When the reaction Hf(NMe2)4 → Hf(NMe2)3* + NMe2* (Hf(NMe2)4 = tetrakis(dimethylamido)hafnium) at a full inhibitor layer of aniline (bound by aniline → C6H6N* + ½ H2; 3.9 per nm²) on clean (100) facet of Cu (1.01 nm² cell, gas at 10 Pa) is calculated with transition-state theory on optB88-vdW//r2SCAN+rVV10 (remark: not checked against measurements; a higher saddle may lie on the way; a lower path may exist; an unconfirmed saddle; the inhibitors move aside, over an unknown barrier; the product can fall back, so it assumes a further step that takes 1 s; with estimated vibrations), the log10(r_net / s⁻¹) per site at 150 °C, competing reactions neglected is -29.1, the log10(r_net / s⁻¹) per site at 250 °C, competing reactions neglected is -26.3 and the log10(r_net / s⁻¹) per site at 350 °C, competing reactions neglected is -25.0.
We ran optB88-vdW//r2SCAN+rVV10 on the reaction [C8H18O3P]* + MoCl5 → Cl* + [C8H18O3P]MoCl4* at a full inhibitor layer of octylphosphonic acid (bound by OctPO3H2 → PC8H18O3* + ½ H2; 5.4 per nm²), less one molecule per cell, on clean (110) facet of W (1.48 nm² cell) (remark: not checked against measurements; the reference layer relaxed to a lower form) and found that its reaction energy with the products still adsorbed, referenced to the separated reactants is -1.97 eV.
When the reaction Ru(chd)(CO)3 → C9H7O3Ru* + H* (by C-H scission, on the surface's metal atoms; Ru(chd)(CO)3 = tricarbonyl(1,3-cyclohexadiene)ruthenium) on uncovered cubic TaN(100) in a distorted form (1.54 nm² cell) is calculated with r2SCAN+rVV10 (remark: this method missed its lab check on barriers; a structure isn't fully relaxed; other bonds change too; the ideal slab's distortion is peculiar to this cell), the ΔE‡ (from the adsorbed state) is 1.38 eV and the ETS relative to the separated reactants is -1.90 eV.
We ran r2SCAN+rVV10 on the reaction [C8H17O3P]H* + MoCl5 → [C8H17O3P]MoCl4* + HCl at a full inhibitor layer of octylphosphonic acid (bound by OctPO3H2 → PC8H18O3* + ½ H2; 5.9 per nm²) on clean (110) facet of Mo (1.54 nm² cell) (remark: not checked against measurements; from a constrained structure, not a true saddle) and found that its ETS relative to the separated reactants is 6.51 eV.
We ran RPBE//r2SCAN+rVV10 on the reaction C3H7O* + H2O → iPrOH + OH* at a full inhibitor layer of isopropanol (bound by iPrOH → C3H7O* + ½ H2; 3.8 per nm²) on clean (0001) facet of Ru (1.57 nm² cell) (remark: r2SCAN+rVV10 missed its lab check on layers' densities and losses; a structure isn't fully relaxed) and found that its reaction energy with the products still adsorbed, referenced to the separated reactants is 0.34 eV, its net reaction energy with reactants and products at infinite separation is -0.36 eV and its desorption energy of the gaseous by-product is -0.70 eV.
When the reaction [C7H5O2]* + Ru(tmm)(CO)3 → [C7H5O2]Ru(tmm)(CO)2* + CO (Ru(tmm)(CO)3 = tricarbonyl(trimethylenemethane)ruthenium) at a full inhibitor layer of benzoic acid (bound by PhCOOH + OH* → C7H5O2* + H2O; 3.4 per nm²), less one molecule per cell, on non-crystalline SiO2 with 4.1 surface OH groups per square nanometer (1.45 nm² cell) is calculated with ωB97M-V//r2SCAN+rVV10 (remark: not checked against measurements; an unconfirmed saddle; one patch of a glass that a learned potential made; the slab has a lower form), the ETS relative to the separated reactants is 0.83 eV and the ΔE‡ (from the adsorbed state) is 1.72 eV.
We ran r2SCAN+rVV10 on HfCl4 adsorbed on a full inhibitor layer of (dimethylamino)trimethylsilane (bound by SiMe3(NMe2) → SiC5H14N* + ½ H2; 2.0 per nm²) on bare Rh(111) (0.99 nm² cell) (remark: it binds more strongly between the inhibitors; r2SCAN+rVV10's magnetism here may be an artefact) and found that its nearest-neighbour distance from the molecule's Cl to surface Rh is 3.14 Å, its Hf height of the precursor above the pristine layer's top heavy atom is 0.4 Å and its q_Bader of the adsorbed molecule is -0.07 e.
When the reaction Ru(EtCp)* + H2 → RuH(EtCp)* + H* (with that H on an atom that held the fragment) on β-Si3N4(0001) with 6.0 OH and 6.0 NH per nm², carrying the product of O-H* + Ru(EtCp)(NC4H4) → O-Ru(EtCp)* + pyrrole (1.50 nm² cell) is calculated with r2SCAN+rVV10 (remark: the slab has a lower form), the Bader charge of the reacting O atom at the transition state is -1.45 e and the Bader charge of the reacting Ru atom at the transition state is 0.65 e.